Computed values

* Al5InP2As3Sb [P1, No. 1]: r2SCAN V/N 24 A^3/atom